Computed values

bixbyite In2O3, gallium hopping between interstitial positions, path: the lowest for long-range travel, charge +3 by r²SCAN (remark: a rival form or path lies close; not checked against measurements) => volume of migration, defined as +∂Em/∂p -3.6 Å^3, minimum ∂Em/∂ε_biax over orientations, (001) plane, tensile strain positive -34 meV/%, maximum ∂Em/∂ε_biax over orientations, (001) plane, tensile strain positive 87 meV/%, min. dE_m/dε over orientations (uniaxial stress ∥ [110], tensile ε > 0) -56 meV/%, highest change in migration barrier per unit tensile strain over all orientations, uniaxial stress along [110] 103 meV/%
face-centered cubic Ir, diffusion of the In(Ir)-v(Ir) complex, path: the lowest for long-range travel by RPBE (remark: the same calculation in PBEsol missed its lab check) => volume of migration, defined as +∂Em/∂p 3.6 Å^3, minimum ∂Em/∂ε_biax over orientations, (111) plane, tensile strain positive -154 meV/%, maximum ∂Em/∂ε_biax over orientations, (111) plane, tensile strain positive -71 meV/%, min. dE_m/dε over orientations (uniaxial stress ∥ [100], tensile ε > 0) -183 meV/%, highest change in migration barrier per unit tensile strain over all orientations, uniaxial stress along [100] 59 meV/%
Si-I, silver hopping between interstitial positions, path: the lowest for long-range travel, charge +1 by GGA-PBEsol (remark: the same calculation in r2SCAN missed its lab check) => volume of migration, defined as +∂Em/∂p 3.6 Å^3, slope of migration energy vs. tensile biaxial strain in the (001) plane -25 meV/%, min. dE_m/dε over orientations (uniaxial stress ∥ [110], tensile ε > 0) -28 meV/%, highest change in migration barrier per unit tensile strain over all orientations, uniaxial stress along [110] 5 meV/%
α-Al2O3, chlorine hopping between interstitial positions, path: the lowest for long-range travel, charge +1 by GGA-PBEsol (remark: a rival form or path lies close; not checked against measurements) => volume of migration, defined as +∂Em/∂p -1.3 Å^3, slope of migration energy vs. tensile biaxial strain in the (001) plane 165 meV/%, min. dE_m/dε over orientations (uniaxial stress ∥ [100], tensile ε > 0) -22 meV/%, highest change in migration barrier per unit tensile strain over all orientations, uniaxial stress along [100] 168 meV/%
zinc-blende GaAs (F-43m), Zn migration by the interstitial mechanism, path: the lowest for long-range travel, charge +2 by HSE (remark: the same calculation in r2SCAN missed its lab check) => volume of migration, defined as +∂Em/∂p -0.1 Å^3, slope of migration energy vs. tensile biaxial strain in the (001) plane 1 meV/%, min. dE_m/dε over orientations (uniaxial stress ∥ [110], tensile ε > 0) -5 meV/%, highest change in migration barrier per unit tensile strain over all orientations, uniaxial stress along [110] 6 meV/%
W (Im-3m), Si migration by the vacancy mechanism, path: the lowest for long-range travel, on W's site, paired with a vacancy of W by RPBE (remark: the same calculation in PBEsol missed its lab check) => volume of migration, defined as +∂Em/∂p 0.3 Å^3, minimum ∂Em/∂ε_biax over orientations, (110) plane, tensile strain positive -69 meV/%, maximum ∂Em/∂ε_biax over orientations, (110) plane, tensile strain positive 47 meV/%, min. dE_m/dε over orientations (uniaxial stress ∥ [100], tensile ε > 0) -9 meV/%, highest change in migration barrier per unit tensile strain over all orientations, uniaxial stress along [100] 1 meV/%
ordered Hf0.5Zr0.5O2 (Pc, no. 7), indium hopping between interstitial positions, an ordered alloy, path: the lowest for long-range travel along one line, charge +3 by HSE (remark: depends on the cell's size; a rival form or path lies close; not checked against measurements) => volume of migration, defined as +∂Em/∂p -0.2 Å^3, slope of migration energy vs. tensile biaxial strain in the (001) plane 6 meV/%, strain sensitivity of the diffusion (migration) barrier, ∂Em/∂ε, uniaxial stress along [100], tension positive -5 meV/%
bcc Ta, diffusion of the Ru(Ta)-v(Ta) complex, path: the lowest for long-range travel by GGA-PBEsol (remark: this method missed its lab check) => volume of migration, defined as +∂Em/∂p 1.6 Å^3, minimum ∂Em/∂ε_biax over orientations, (110) plane, tensile strain positive -35 meV/%, maximum ∂Em/∂ε_biax over orientations, (110) plane, tensile strain positive -6 meV/%, strain sensitivity of the diffusion (migration) barrier, ∂Em/∂ε, uniaxial stress along [100], tension positive -6 meV/%
HfO2 (Pca2_1, no. 29), tantalum hopping between interstitial positions, path: the lowest for long-range travel along one line, charge +2 by GGA-PBEsol (remark: depends on the cell's size; a rival form or path lies close; not checked against measurements) => volume of migration, defined as +∂Em/∂p 3.1 Å^3
β-Si3N4 (P63/m), O migration by the vacancy mechanism, path: the lowest for long-range travel along one line, on N's site, paired with a vacancy of N, charge +2 by r²SCAN (remark: a rival form or path lies close; the pair may not be bound; not checked against measurements) => volume of migration, defined as +∂Em/∂p 2.9 Å^3, slope of migration energy vs. tensile biaxial strain in the (001) plane 100 meV/%, min. dE_m/dε over orientations (uniaxial stress ∥ [100], tensile ε > 0) -9 meV/%, highest change in migration barrier per unit tensile strain over all orientations, uniaxial stress along [100] 92 meV/%
rutile GeO2 (P42/mnm), N migration by the vacancy mechanism, path: the lowest for long-range travel, on O's site, paired with a vacancy of O, charge +1 by r²SCAN (remark: a rival form or path lies close; not checked against measurements) => volume of migration, defined as +∂Em/∂p 0.2 Å^3, slope of migration energy vs. tensile biaxial strain in the (001) plane 41 meV/%, min. dE_m/dε over orientations (uniaxial stress ∥ [100], tensile ε > 0) -43 meV/%, highest change in migration barrier per unit tensile strain over all orientations, uniaxial stress along [100] 64 meV/%
wurtzite GaN, zinc hopping between interstitial positions, path: the lowest for long-range travel within one plane, charge +2 by r²SCAN (remark: a rival form or path lies close; not checked against measurements) => volume of migration, defined as +∂Em/∂p 4.1 Å^3, slope of migration energy vs. tensile biaxial strain in the (001) plane -52 meV/%, min. dE_m/dε over orientations (uniaxial stress ∥ [100], tensile ε > 0) -52 meV/%, highest change in migration barrier per unit tensile strain over all orientations, uniaxial stress along [100] 35 meV/%
hcp Ti, fluorine hopping between interstitial positions, path: the lowest for long-range travel by RPBE (remark: the same calculation in PBEsol missed its lab check) => volume of migration, defined as +∂Em/∂p 5.5 Å^3, slope of migration energy vs. tensile biaxial strain in the (001) plane -55 meV/%, min. dE_m/dε over orientations (uniaxial stress ∥ [100], tensile ε > 0) -20 meV/%, highest change in migration barrier per unit tensile strain over all orientations, uniaxial stress along [100] -15 meV/%
MnP-type NiSi (Pnma), B migration by the vacancy mechanism, path: the lowest for long-range travel along one line, on Si's site, paired with a vacancy of Si by r²SCAN (remark: a rival form or path lies close; not checked against measurements) => volume of migration, defined as +∂Em/∂p 3.1 Å^3, slope of migration energy vs. tensile biaxial strain in the (001) plane -3 meV/%, strain sensitivity of the diffusion (migration) barrier, ∂Em/∂ε, uniaxial stress along [100], tension positive -41 meV/%
zincblende SiC, diffusion of the N(C)-v(C) complex, path: the lowest for long-range travel, charge +1 by HSE (remark: a rival form or path lies close; not checked against measurements) => volume of migration, defined as +∂Em/∂p 1.4 Å^3, minimum ∂Em/∂ε_biax over orientations, (001) plane, tensile strain positive -217 meV/%, maximum ∂Em/∂ε_biax over orientations, (001) plane, tensile strain positive 326 meV/%, min. dE_m/dε over orientations (uniaxial stress ∥ [110], tensile ε > 0) -156 meV/%, highest change in migration barrier per unit tensile strain over all orientations, uniaxial stress along [110] 187 meV/%
rhombohedral LaAlO3 (R-3c), N migration by the vacancy mechanism, path: the lowest for long-range travel, on O's site, paired with a vacancy of O, charge +1 by HSE (remark: rough, as the host's stress is far from linear; a rival form or path lies close; an unconfirmed saddle; not checked against measurements) => volume of migration, defined as +∂Em/∂p 3.9 Å^3, slope of migration energy vs. tensile biaxial strain in the (001) plane -75 meV/%, min. dE_m/dε over orientations (uniaxial stress ∥ [100], tensile ε > 0) -89 meV/%, highest change in migration barrier per unit tensile strain over all orientations, uniaxial stress along [100] 26 meV/%
alpha-quartz SiO2 (P3221), Cr migration by the interstitial mechanism, path: the lowest for long-range travel along one line, charge 0 by HSE (remark: a rival form or path lies close; not checked against measurements) => volume of migration, defined as +∂Em/∂p -11.6 Å^3
cubic diamond (C), arsenic hopping between interstitial positions, path: the lowest for long-range travel, charge +1 by GGA-PBEsol (remark: a change of spin could lower the barrier; the same calculation in r2SCAN missed its lab check) => volume of migration, defined as +∂Em/∂p 0.6 Å^3, minimum ∂Em/∂ε_biax over orientations, (001) plane, tensile strain positive -278 meV/%, maximum ∂Em/∂ε_biax over orientations, (001) plane, tensile strain positive 201 meV/%, min. dE_m/dε over orientations (uniaxial stress ∥ [110], tensile ε > 0) -141 meV/%, highest change in migration barrier per unit tensile strain over all orientations, uniaxial stress along [110] 115 meV/%
wurtzite AlN, potassium hopping between interstitial positions, path: the lowest for long-range travel within one plane, charge +1 by HSE (remark: depends on the cell's size; a rival form or path lies close; not checked against measurements) => volume of migration, defined as +∂Em/∂p 4.4 Å^3, slope of migration energy vs. tensile biaxial strain in the (001) plane -281 meV/%, min. dE_m/dε over orientations (uniaxial stress ∥ [100], tensile ε > 0) -105 meV/%, highest change in migration barrier per unit tensile strain over all orientations, uniaxial stress along [100] -89 meV/%
monoclinic ZrO2 (P21/c), Ti migration by the vacancy mechanism, path: the lowest for long-range travel along one line, on Zr's site, paired with a vacancy of Zr, charge -4 by r²SCAN (remark: a rival form or path lies close; not checked against measurements) => volume of migration, defined as +∂Em/∂p 0.0 Å^3, slope of migration energy vs. tensile biaxial strain in the (001) plane -102 meV/%, strain sensitivity of the diffusion (migration) barrier, ∂Em/∂ε, uniaxial stress along [100], tension positive 4 meV/%
rutile SnO2, indium hopping between interstitial positions, path: the lowest for long-range travel along one line, charge +3 by r²SCAN (remark: a rival form or path lies close; not checked against measurements) => volume of migration, defined as +∂Em/∂p 0.3 Å^3, slope of migration energy vs. tensile biaxial strain in the (001) plane -19 meV/%, strain sensitivity of the diffusion (migration) barrier, ∂Em/∂ε, uniaxial stress along [100], tension positive -4 meV/%
Mo (Im-3m), In migration by the vacancy mechanism, path: the lowest for long-range travel, on Mo's site, paired with a vacancy of Mo by RPBE (remark: the same calculation in PBEsol missed its lab check) => volume of migration, defined as +∂Em/∂p 0.4 Å^3, minimum ∂Em/∂ε_biax over orientations, (110) plane, tensile strain positive -55 meV/%, maximum ∂Em/∂ε_biax over orientations, (110) plane, tensile strain positive 56 meV/%, min. dE_m/dε over orientations (uniaxial stress ∥ [100], tensile ε > 0) -8 meV/%, highest change in migration barrier per unit tensile strain over all orientations, uniaxial stress along [100] 7 meV/%
cubic ZnS, phosphorus hopping between interstitial positions, path: the lowest for long-range travel, charge -1 by r²SCAN (remark: a rival form or path lies close; not checked against measurements) => volume of migration, defined as +∂Em/∂p 0.5 Å^3, minimum ∂Em/∂ε_biax over orientations, (001) plane, tensile strain positive -46 meV/%, maximum ∂Em/∂ε_biax over orientations, (001) plane, tensile strain positive 63 meV/%, min. dE_m/dε over orientations (uniaxial stress ∥ [110], tensile ε > 0) -35 meV/%, highest change in migration barrier per unit tensile strain over all orientations, uniaxial stress along [110] 71 meV/%
zincblende Si0.5Ge0.5, helium hopping between interstitial positions, an ordered alloy, path: the lowest for long-range travel, charge 0 by GGA-PBEsol (remark: a rival form or path lies close; not checked against measurements) => volume of migration, defined as +∂Em/∂p 2.5 Å^3, slope of migration energy vs. tensile biaxial strain in the (001) plane -15 meV/%, min. dE_m/dε over orientations (uniaxial stress ∥ [110], tensile ε > 0) -26 meV/%, highest change in migration barrier per unit tensile strain over all orientations, uniaxial stress along [110] 11 meV/%